{"formula": "AlB2-type CaSi2", "sg": "P6/mmm", "xc": "DFT (r2SCAN)", "density of states within about 0.2 eV of the Fermi energy [states/eV per atom]": 0.489, "⟨vF⟩ [10⁵ m/s]": 7.019, "relative energy E_rel (reference: R-3m structure) [meV/atom]": 96.18}
{"formula": "SnGeRhVTe6", "case": "nanosheet, biaxial in-plane strain ε = +4.8%", "xc": "DFT-PBE", "mean nearest-neighbour distance [angstrom]": 2.703, "thickness between the outermost atoms [angstrom]": 3.177, "minimum distance from Te to its nearest neighbors [angstrom]": 2.697, "distance from tellurium to the furthest atom in its first coordination sphere [angstrom]": 2.888}